[rev-vdW-DF2] β-Si3N4(0001) with surface densities of 6.0 nm⁻² for OH and 6.0 nm⁻² for NH, band of the rock of CH3 bonded to Si (mixed with the torsion of OH bonded to Si; the 3rd highest in wavenumber of 3 such; 3 modes per cell) at the reacting site after the step O-H* + SiMe3(NMe2) → O-SiMe3* + HNMe2, in-plane cell area of 1.5 nm² (remark: such values missed their lab check in r2SCAN+rVV10; the product may have lower forms; less sure, as it couples to atoms that were held): harmonic freq. (intensity-weighted avg.) = 664 1/cm
[r2SCAN] aluminium arsenide (AlAs), vacancy on the Al sublattice neighboring interstitial H, charge 0, C3v symmetry, local vibrational mode: the highest of 2, mainly a stretch of As-H (remark: the ground state's spin is unsure): ν_harm = 2218 1/cm, harmonic vibrational frequency (64-site supercell, single k-point) = 2183 1/cm, harmonic vibrational frequency of the deuterated defect (H → D) = 1579 1/cm
[rev-vdW-DF2] alpha-cristobalite SiO2 (101) surface carrying 4.9 × 10¹⁴ single silanols/cm², band of the symmetric C-H stretch of CH3 bonded to Si (3 modes per cell) at the reacting site before the step O-SiMe3* + SiH(NMe2)3 → O-SiH(NMe2)2* + SiMe3(NMe2) (earlier: SiMe3(NMe2) binds at O-H and loses NMe2 as HNMe2), in-plane cell area of 1.6 nm² (remark: such values missed their lab check in r2SCAN+rVV10): harmonic freq. (intensity-weighted avg.) = 2931 1/cm
[r2SCAN+rVV10] amorphous HfO2 surface model (OH coverage = 6.7 nm⁻²), band of the bend of OH bonded to two Hf (mixed with the bend of OH bonded to Hf and Mo; the 3rd highest in wavenumber of 4 such; one mode per cell) at the reacting site after the step O-H* + MoO2Cl2 → O-MoO2Cl* + HCl, in-plane cell area of 1.2 nm² (remark: such values missed their lab check in r2SCAN+rVV10; one small patch, and a learned potential made the glass; the product may have lower forms): ν̃_harm = 711 1/cm, harmonic frequency with H replaced by D = 528 1/cm
[r2SCAN] gallium mononitride (GaN), Mg-on-Ga substitution, charge -1, C3v symmetry, local vibrational mode: the 2nd highest of 2, in a phonon gap (remark: its lab check passed, but had no case like this): ν_harm = 367 1/cm, ω_harm (²⁶Mg substituted for ²⁴Mg at the defect Mg) = 362 1/cm
[HSE06 at r2SCAN's lattice] MgO (space group Fm-3m), Al on Mg's site next to B on Mg's site, charge +1, Cs symmetry, local vibrational mode: the highest of 3 (remark: its lab check passed, but had no case like this): ν_harm = 785 1/cm
[HSE06 at r2SCAN's lattice] 4H-carborundum, Sc-on-Si substitution neighboring antisite Si on the C sublattice, 4H polytype, charge +3, Cs symmetry, local vibrational mode: the highest of 3, mostly of atoms other than the defect's Si, in a phonon gap (remark: its lab check passed, but had no case like this): ν_harm = 704 1/cm
[PBEsol at r2SCAN's lattice] zinc-blende SiGe (space group F-43m), B-on-Si substitution neighboring a Sb-on-Si substitution, an ordered alloy, charge 0, Cs symmetry, local vibrational mode: the 2nd highest of 3: harmonic vibrational frequency (64-site supercell, single k-point) = 562 1/cm
[RPBE at r2SCAN's lattice] m-zirconium(IV) oxide, C-on-O substitution neighboring a Ge-on-Zr substitution, charge +2, at a 3-fold site of O, C1 symmetry, local vibrational mode: the highest of 2, mainly a stretch of O-C (remark: its lab check passed, but had no case like this): ν_harm = 1403 1/cm
[r2SCAN+rVV10] clean (0001) surface of ruthenium, band of the skeletal bend at C bonded to two C and four Ru (mixed with the antisymmetric Ru-C stretch of C bonded to two C and four Ru; antisymmetric Ru-C stretch of CH bonded to two C and two Ru; one mode per cell) at the reacting site after the step RuCp2 → C10H9Ru* + H* (RuCp2 dissociates at a C-H bond of a ring), in-plane cell area of 1.0 nm² (remark: such values missed their lab check in r2SCAN+rVV10; the product may have lower forms): ν̃_harm = 542 1/cm, harmonic frequency with H replaced by D = 513 1/cm
[rev-vdW-DF2] fully passivated Ge(100)-2×1 with one SH on each dimer atom along one side of the row and one H on each along the other, band of the S-H stretch of SH bonded to Ge (mixed with the S-H stretch of weakly hydrogen-bonded SH bonded to Ge; 2 modes per cell) at the reacting site before the step S-H* + Hf(NMe2)4 → S-Hf(NMe2)3* + HNMe2, in-plane cell area of 1.3 nm²: harmonic freq. (intensity-weighted avg.) = 2523 1/cm
[PBEsol] Si(001)-2×1 surface without adsorbates, band of the wag of AsH2 bonded to Si (mixed with the antisymmetric Si-C stretch of CH bonded to three Si; skeletal bend at CH bonded to three Si; one mode per cell) at the reacting site after the step AsH3(g) → AsH2* + H* (at the two atoms of one dimer (bare Si and bare C)), in-plane cell area of 2.4 nm² (remark: the product may have lower forms; less sure, as it couples to atoms that were held): ν̃_harm = 557 1/cm
[r2SCAN+rVV10] zinc-blende ZnS(110), with one H2S for each top Zn, a third of them split into SH and H, band of the rock of SH2 bonded to Zn (mixed with the wag of SH2 bonded to Zn; the higher in wavenumber of 2 such; one mode per cell) at the reacting site after the step S-H* + HfCl4 → S-HfCl3* + HCl, 1.2 nm² cell (remark: the product may have lower forms): ν̃_harm = 638 1/cm, harmonic frequency with H replaced by D = 458 1/cm
[PBEsol] clean (111) surface of rhodium, band of the C-C stretch of CH bonded to two C and Rh (mixed with the bend of CH bonded to two C and Rh; the higher in wavenumber of 2 such; 2 modes per cell) at the reacting site before the step C5H5* + H* → CpH (earlier: CpH dissociates at a bond to H), in-plane cell area of 1.0 nm² (remark: such values missed their lab check in r2SCAN+rVV10): harmonic freq. (intensity-weighted avg.) = 1273 1/cm
[r2SCAN+rVV10] α-Al2O3(0001) (hydroxylated, bridging OH: 15.3 nm⁻²), band of the symmetric Hf-O stretch of O bonded to two Al and Hf (mixed with the skeletal bend at Al bonded to six O; bend of OH bonded to two Al and Hf; one mode per cell) at the reacting site before the step O-H* + (O)2HfCl2* → (O)3HfCl* + HCl (earlier: HfCl4 binds at O-H and loses Cl as HCl, then the grafted group loses Cl as HCl to another O-H), in-plane cell area of 1.4 nm² (remark: such values missed their lab check in r2SCAN+rVV10): ν̃_harm = 877 1/cm
[RPBE at r2SCAN's lattice] zircon-type ZrSiO4, P-on-Si substitution neighboring a vacancy on the Zr sublattice, charge -1, C1 symmetry, local vibrational mode: the 2nd highest of 3 found about its light atoms, mainly a stretch of Si-O, in a phonon gap (remark: its lab check passed, but had no case like this): ν_harm = 757 1/cm
[rev-vdW-DF2] amorphous InGaZnO4 with 6.9 OH per nm², band of the bend of OH bonded to Al, Ga and In (the lower in wavenumber of 2 such; one mode per cell) at the reacting site after the step O-H* + O-AlMe2* → (O)2AlMe* + CH4 (earlier: AlMe3 monomer binds at O-H and loses Me as CH4), 1.2 nm² cell (remark: such values missed their lab check in r2SCAN+rVV10; one small patch, and a learned potential made the glass; the product may have lower forms): ν̃_harm = 945 1/cm
[r2SCAN+rVV10] clean (110) surface of copper, band of the antisymmetric Si-C stretch of CH3 bonded to Si (mixed with the rock of CH3 bonded to Si; one mode per cell) at the reacting site after the step SiMe3(NMe2) → SiMe3* + NMe2*, in-plane cell area of 1.1 nm² (remark: such values missed their lab check in r2SCAN+rVV10; the product may have lower forms): ν̃_harm = 670 1/cm
[r2SCAN+rVV10] Ir(111), with a quarter layer of O in fcc hollows (2×2), gain peak (mostly the symmetric C-H stretch of CH3 bonded to C) in the infrared difference spectrum (after less before, reacting groups only, field normal to the surface, 20 cm-1 line width) of the step Ru(EtCp)2 → C14H17Ru* + H* (Ru(EtCp)2 dissociates at a C-H bond of an ethyl's CH3), in-plane cell area of 1.0 nm² (remark: such values missed their lab check in r2SCAN+rVV10; the product may have lower forms): ν̃_harm = 3012 1/cm
[r2SCAN] HfZrO4 (space group Pc), C on O's site next to Sr on Hf's site, polar orthorhombic phase, Hf and Zr in alternate (001) planes, charge -2, at a 4-fold site of O, C1 symmetry, local vibrational mode: the only one, an asymmetric Zr-C-Hf stretch (remark: its lab check passed, but had no case like this): ν_harm = 880 1/cm, harmonic vibrational wavenumber after ¹²C → ¹³C isotopic substitution of the defect's C = 851 1/cm
[HSE06 at r2SCAN's lattice] A-type lanthanum sesquioxide, Al-on-La substitution neighboring a Si-on-La substitution, charge -1, C1 symmetry, local vibrational mode: the highest of 7, mainly a stretch of O-Al (remark: its lab check passed, but had no case like this; the structure may be metastable in r2SCAN): ν_harm = 723 1/cm
[PBEsol] clean (110) surface of molybdenum, band of the antisymmetric C-H stretch of CH3 bonded to Mo and Si (2 modes per cell) at the reacting site before the step Cl* + SiMe3* → SiMe3Cl (earlier: SiMe3Cl dissociates at its bond to Cl), in-plane cell area of 1.1 nm² (remark: such values missed their lab check in r2SCAN+rVV10): harmonic freq. (intensity-weighted avg.) = 3041 1/cm
[r2SCAN] 2H-tungsten(IV) selenide, N-on-Se substitution neighboring a Re-on-W substitution, 2H polytype, at the measured lattice, charge 0, Cs symmetry, local vibrational mode: the highest of 4: ν_harm = 574 1/cm, harmonic wavenumber after ¹⁴N → ¹⁵N isotopic substitution at the defect N atom = 555 1/cm
[r2SCAN+rVV10] NH2/H-terminated AlN(10-10) (one NH2 on each surface Al, one H on each surface N), band of the N-H stretch of weakly hydrogen-bonded NH bonded to Al and Hf (one mode per cell) at the reacting site before the step N-H* + N-Hf(NH2)3* → (N)2Hf(NH2)2* + NH3 (earlier: HfCl4 binds at N-H and loses Cl as HCl, then NH3 replaces the grafted group's Cl with NH2, releasing HCl (three times)), in-plane cell area of 0.9 nm²: ν̃_harm = 3427 1/cm, harmonic frequency with H replaced by D = 2503 1/cm